Within r²SCAN, Mg3 Pd4 Y1 [P4/mmm] is found to have a K0 of 99 GPa.

Within r2SCAN+U+rVV10, Br4 Cl3 S1 Ti3 [P3] is found to have an electron eff. mass (ab plane) of 11 m₀.

Within r²SCAN, Ca2 O6 Ru1 Y1 [P2_1/c] is found to have a zz component of the Ca electric-field-gradient tensor in its principal axis system of -2.62 ×10²¹ V/m², an EFG asymmetry parameter η at the Ca site of 0.53, a magnitude of CQ(Ca) of 2.58 MHz, a maximum calcium nuclear quadrupole resonance (NQR) frequency of 0.537 MHz, a zz component of the Y electric-field-gradient tensor in its principal axis system of 2.60 ×10²¹ V/m² and an EFG asymmetry parameter η at the Y site of 0.85.

Li2 Np1 S3 [C2/m] was studied in r²SCAN, where its hull distance equals 0.0 meV/atom, its atomisation energy per atom equals 4.45 eV atom⁻¹, its density equals 4.79 g/cm3 and its formation enthalpy with spin-orbit coupling equals -1.719 eV atom⁻¹.

Ba1 In4 Pt3 [P4/mmm] was studied in r²SCAN, where its imaginary part of the dielectric constant due to interband transitions at 3 eV equals 8.3 and its imaginary part of the dielectric constant due to interband transitions at 5 eV equals 4.4.

Within r2SCAN+rVV10, Cl6 Li1 Rb2 Y1 [Fm-3m] is found to have a formation enthalpy of -2.48 eV atom⁻¹.

Within r2SCAN+rVV10, Ag1 Ra1 Se3 Y1 [Cmcm] is found to have a zz component of the Ag electric-field-gradient tensor in its principal axis system of -2.23 ×10²¹ V/m², an EFG asymmetry parameter η at the Ag site of 0.61, a zz component of the Ra electric-field-gradient tensor in its principal axis system of 4.30 ×10²¹ V/m², an EFG asymmetry parameter η at the Ra site of 0.01, a zz component of the Y electric-field-gradient tensor in its principal axis system of 2.41 ×10²¹ V/m² and an EFG asymmetry parameter η at the Y site of 0.16.

Within r²SCAN, F6 Ga1 In1 Si1 [P3m1] is found to have an ab-plane hole mass of 4.0 m₀ and a hole effective mass along [001] of 17 m₀.

Bi2 Mo3 O16 Te2 [C2/c] was studied in r²SCAN, where its computed VBM–CBM gap equals 2.82 eV.

tantalum disulfide [C2/m] was studied in r2SCAN+rVV10, where its intensity reflection coefficient at 450 nm equals 29 %, its intensity reflection coefficient at 550 nm equals 46 %, its intensity reflection coefficient at 633 nm equals 48 % and its intensity reflection coefficient at 650 nm equals 48 %.

Within r2SCAN+U, Br6 Cs4 Pu1 [Cmce] is found to have a site-resolved magnetic moment (Pu) of 5.59 Bohr magnetons.

K2CeUO6 [Fm-3m] was studied in r²SCAN, where its E(VB) − E(VB−1) equals 0.00 eV.

C18H12F4MnN2O6 [P-1] was studied in r2SCAN+rVV10, where its hull distance equals 283 meV/atom, its atomisation energy per atom equals 5.20 eV atom⁻¹ and its density equals 1.93 g/cm3.

Ag1 Al1 Se4 Si1 [I-4] was studied in r2SCAN+rVV10, where its effective mass of electrons equals 0.27 m₀.

Cr3 Hf2 Si1 [P6_3/mmc] was studied in r²SCAN, where its average Hf Bader charge equals 1.25 e, its average Cr Bader charge equals -0.38 e and its average Si Bader charge equals -1.37 e.

Ag2 Al1 Sc1 [Fm-3m] was studied in r²SCAN, where its imaginary part of the dielectric constant due to interband transitions at 0.5 eV equals 19, its imaginary part of the dielectric constant due to interband transitions at 0.75 eV equals 13, its imaginary part of the dielectric constant due to interband transitions at 1 eV equals 13, its imaginary part of the dielectric constant due to interband transitions at 1.25 eV equals 28, its imaginary part of the dielectric constant due to interband transitions at 1.5 eV equals 25 and its imaginary part of the dielectric constant due to interband transitions at 2 eV equals 13.